With DFT (r2SCAN), we obtain for TlSn₂(PO₄)₃ (R-3c, rhombohedral) (remark: has imaginary modes; without LO-TO splitting) a highest optical phonon frequency at Γ of 1215 cm^-1.

Calculations on negative charge carriers (e⁻) in Ba₂ZrTiO₆ (Fm-3m, cubic) with r2SCAN+SOC yield a S at carrier concentration 1e+18 cm⁻³ and T = 900 K of -767 uV/K, a S at carrier concentration 1e+19 cm⁻³ and T = 900 K of -569 uV/K, a S at carrier concentration 1e+20 cm⁻³ and T = 900 K of -371 uV/K and a S at carrier concentration 1e+21 cm⁻³ and T = 900 K of -180 uV/K.

With r2SCAN+SOC, we obtain for negative charge carriers (e⁻) in silver hexafluorotantalate (P-31c, trigonal) (remark: The electrons are so heavy that they may hop rather than move in bands, which the calculation assumes) a S at carrier concentration 1e+18 cm⁻³ and T = 600 K of -801 uV/K, a S at carrier concentration 1e+19 cm⁻³ and T = 600 K of -602 uV/K, a S at carrier concentration 1e+20 cm⁻³ and T = 600 K of -404 uV/K and a S at carrier concentration 1e+21 cm⁻³ and T = 600 K of -206 uV/K.

With r2SCAN+rVV10, we obtain for CoCrS2 (P-4m2) a F_vib including zero-point energy at 50 K of 44 meV atom⁻¹, a F_vib including zero-point energy at 100 K of 42 meV atom⁻¹, a F_vib including zero-point energy at 200 K of 29 meV atom⁻¹, a F_vib including zero-point energy at 298 K of 6 meV atom⁻¹, a F_vib including zero-point energy at 600 K of -104 meV atom⁻¹ and a F_vib including zero-point energy at 1000 K of -308 meV atom⁻¹.

With DFT (r2SCAN), we obtain for Mg₂Zn₃SeS₄ (I-4m2, tetragonal) (at 600 K) a cubic anharmonic force as a percentage of the harmonic force at classical thermal displacements of 29, a percentage contribution of four-phonon processes to the scattering of heat-carrying phonons of 22 and a percentage contribution of tunneling to thermal conductivity of 5.

Calculations on La₄Ni₂Rh (Fdd2, orthorhombic) with DFT (r2SCAN) yield a resistivity temperature coefficient α at 300 K of 0.34 % per K, a specific electrical resistance at 77 K of 76 micro-ohm cm, a resistivity of a 8 nm nanowire along the most favorable of the three axes at 300 K of 310 micro-ohm cm, a current-weighted MFP at 300 K of 1.1 nm, a Drude lifetime τD at T = 300 K of 3.1 fs and a κe (Wiedemann–Franz, 300 K) of 2.2 W/(m K).

Calculations on negative charge carriers (e⁻) in sodium sulfate (Cmcm, orthorhombic) with HSE06+SOC yield a maximum power factor per unit relaxation time (PF/τ) at 300 K of 3.0 ×10¹⁰ W/(m K² s), a maximum power factor per unit relaxation time (PF/τ) at 600 K of 8.4 ×10¹⁰ W/(m K² s) and a maximum power factor per unit relaxation time (PF/τ) at 900 K of 15 ×10¹⁰ W/(m K² s).

With r2SCAN+SOC, we obtain for p-type conduction in rhombohedral dysprosium oxyfluoride a maximum power factor per unit relaxation time (PF/τ) at 300 K of 18 ×10¹⁰ W/(m K² s), a maximum power factor per unit relaxation time (PF/τ) at 600 K of 31 ×10¹⁰ W/(m K² s) and a maximum power factor per unit relaxation time (PF/τ) at 900 K of 35 ×10¹⁰ W/(m K² s).